DFT results

Calculations on rhombohedral NiMnCr2O6 in #146 with r²SCAN+U yield a crystal density of 5.42 g/cm3 and a ΔE vs. competing phases of 18 meV atom⁻¹.
With r2SCAN, we obtain for triclinic Y4Th2HfO12 in #2 a crystal density of 7.25 g/cm3 and a cohesive energy (E_coh) of 7.57 eV/atom.
With r²SCAN+rVV10, we obtain for OsO2F in P212121 a crystal density of 8.24 g/cm3, a ΔE vs. competing phases of 30 meV atom⁻¹ and a cohesive energy (E_coh) of 5.16 eV/atom.
With r2SCAN, we obtain for rhombohedral ScGaS2 in #166 a crystal density of 3.54 g/cm3 and a cohesive energy (E_coh) of 4.60 eV/atom.
Calculations on CrWSi4N8 in P-6m2 with r²SCAN+rVV10 yield a crystal density of 5.48 g/cm3, a ΔE vs. competing phases of 74 meV atom⁻¹ and a cohesive energy (E_coh) of 6.08 eV/atom.
Calculations on rhombohedral BeZr6I12 in #148 with r²SCAN+rVV10 yield a crystal density of 5.55 g/cm3, a ΔE vs. competing phases of -46 meV atom⁻¹ and a cohesive energy (E_coh) of 4.06 eV/atom.
With r2SCAN, we obtain for tetragonal Pt5GeSi in #123 a crystal density of 16.67 g/cm3, a cohesive energy (E_coh) of 5.74 eV/atom and a N(EF) of 0.12 per eV per atom.
Calculations on orthorhombic CsPdMoF6 in #74 with r2SCAN yield a crystal density of 4.64 g/cm3, a ΔE vs. competing phases of 242 meV atom⁻¹ and a cohesive energy (E_coh) of 4.09 eV/atom.
With r2SCAN, we obtain for rhombohedral thallium(I) hexafluoroarsenate (TlAsF6) in #148 a crystal density of 5.39 g/cm3, a ΔE vs. competing phases of -175 meV atom⁻¹ and a cohesive energy (E_coh) of 3.61 eV/atom.
With r2SCAN, we obtain for orthorhombic CrReB in #46 a crystal density of 13.15 g/cm3, a ΔE vs. competing phases of 15 meV atom⁻¹, a cohesive energy (E_coh) of 6.01 eV/atom and a N(EF) of 0.78 per eV per atom.
With r²SCAN+U, we obtain for orthorhombic LiNiPtO4 in #74 a crystal density of 7.29 g/cm3.
With r2SCAN, we obtain for La2FeO2S2 in Pccm a crystal density of 5.20 g/cm3, a ΔE vs. competing phases of 6 meV atom⁻¹ and a cohesive energy (E_coh) of 6.07 eV/atom.